First-principles data

[r2SCAN] amorphous oxide of In and Ga in the atomic ratio 1:1, Ga atom (bonded to 6 O; to 5 O without the defect; 4.00 Å from the defect) at an O vacancy holding two H (charge 0; as two H on metals; the missing O was bonded to 3 Ga; nearest metals Ga at 1.6 Å, Ga at 2.1 Å, Ga at 2.4 Å, In at 3.3 Å and Ga at 3.4 Å) (remark: not checked against measurements; a learned potential made the glass; includes a lasting rearrangement of the glass; with the core hole its sign may differ): Ga 1s XPS binding energy shift (initial-state approximation) referenced to the mean of all Ga sites in the defect-free film = -0.03 eV, ΔEB(Ga 1s, initial state) with respect to the same site in the defect-free cell = -0.01 eV
[PBE0-D3(BJ)//ωB97X-D3(BJ)] gaseous La(vinyl)3, name: trivinyllanthanum (remark: not checked against measurements): vertical ionization energy = 8.00 eV, adiabatic ionisation energy to the rearranged cation = 4.33 eV, EA (vertical) = 0.37 eV, adiabatic electron affinity = 0.48 eV, anion vertical detachment energy = 0.61 eV
[binary-encounter-Bethe (BEB) theory on G0W0 levels//ωB97X-D3(BJ)] gaseous MoCl4(NEt2), name: tetrachloro(diethylamido)molybdenum (remark: not checked against measurements): total cross section for ionization by electron impact at 10 eV = 0.0960 Å², total cross section for ionization by electron impact at 12 eV = 1.30 Å², total cross section for ionization by electron impact at 15 eV = 5.23 Å², total cross section for ionization by electron impact at 20 eV = 12.9 Å², total cross section for ionization by electron impact at 30 eV = 23.4 Å², total cross section for ionization by electron impact at 50 eV = 31.5 Å²
[DD-PBE0 on HSE06 geometries] sapphire (Al2O3), Zr–La defect pair (Zr_Al–La_Al), charge 0, spin 1/2, about C3 symmetry, nucleus: Zr with 6 O at 2.08 to 2.13 Å, part of the defect and with the most spin: net unpaired spin inside the atomic Voronoi polyhedron = 0.629 electrons